1. adsorbed SiCl₂N(C(CH₃)(NCH₃))(CH₃) on the Co/Si-terminated (110) surface of CoSi₂: RPBE//rev-vdW-DF2 (remark: the same calculation in rev-vdW-DF2 missed its lab check) formation energy (against CH4(g), NH3(g), SiH4(g), HCl(g) and H2(g)) 3.63 eV
2. monoclinic hafnium(IV) oxide (space group P2₁/c), substitutional W impurity at the Hf site adjacent to a substitutional Sr impurity at the Hf site, charge -1, spin 1/2, about C1 symmetry, nucleus: Hf with 7 O at 2.06 to 2.26 Å, 3.45 Å from the atom with the most spin: DD-PBE0 on HSE06 geometries (remark: hardly checked against measurements for such a metal; the isotropic part lacks core polarization) isotropic ¹⁷⁷Hf hyperfine coupling a 7.50 MHz, axial ¹⁷⁷Hf hyperfine coupling b (A∥ = a + 2b) -0.19 MHz
3. the reaction NbBr5* → NbBr4* + Br* on Si-terminated NbSi2(10-12) precovered with 7.8 Cl per nm², 1.53 nm² cell: harmonic transition-state theory on r2SCAN+rVV10//rev-vdW-DF2 (remark: the same calculation in rev-vdW-DF2 missed its lab check on clean surfaces' barriers; the layer has a lower arrangement that the search missed; the surface itself rearranges; the layer rearranges into a higher form than its reference, and a lower one may exist; any barrier to entering the layer is left out; may be too fast, as any rise to the separated fragments isn't counted) log10 of the reaction probability per collision from the gas (300 °C, if the layer doesn't block it) -3.3
4. HCOOH* → HCOO* + H* step on an Ir(111) slab with 2.5 Me-amd per nm² already adsorbed, 1.61 nm² cell, Me-amd: N,N'-dimethylacetamidinate: r2SCAN+rVV10//rev-vdW-DF2 (remark: the same calculation in rev-vdW-DF2 missed its lab check on clean surfaces' barriers; the barrier may be too high, as the path starts above the reactants' lowest state) activation barrier from the adsorbed reactant 0.28 eV, reverse activation barrier from the separately adsorbed products 1.06 eV